Compound; Space group; Case; Method; Result
ordered NiIn0.5Ga0.5; Pmm2, #25; compare: mixture; LDA; theoretical LDA band gap 0.00 eV
Al4CuTiScSi; Pmm2, #25; spin-orbit: if heavy; r2SCAN; line resistivity at 8 nm linewidth and 300 K (square cross-section, r2SCAN with any spin-orbit coupling correction) 21.5 μΩ cm
YTe2; Immm, #71; -; r2SCAN+rVV10; net magnetic moment μ 0.00 μB/atom
Ti2HgPbO6; P42/nmc, #137; -; Meep, on r2SCAN+rVV10 with the gap of HSE06; metalens zone efficiency at 633 nm 77 %